Computed values

Crystal	Symmetry	System	Functional	Result
HfSSe	-	sheet, two layers, parallel, Se over S	LDA	calculated band gap E_g 0.40 eV
RbZnAs	P63/mmc	-	LDA	calculated band gap E_g 0.32 eV
Zr₆Si₂BC	C2/m	superlattice with 1/1 periodicity	r²SCAN	average distance between C and its 6 nearest neighbours 2.325 Å; average distance between B and its 6 nearest neighbours 2.382 Å
Nb₃TaTiMo₂	R3m	superlattice with 1/1 periodicity	HSE06	E_form -0.08 eV atom⁻¹
Zr₃Ta₃AlIr	R3	superlattice with 1/1 periodicity	HSE06	density of states within about 0.4 eV of the Fermi energy 0.451 states/eV per atom
Pt2AuZn	P4/mmm	-	r²SCAN	atomic volume 15.4 Å³/atom
Hf₂GaC	R-3m	-	HSE06	calculated band gap E_g 0.00 eV
Sn₂ZnCdTe₄	P3m1	superlattice with 1/1 periodicity	rev-vdW-DF2	atomic volume 34.9 Å³/atom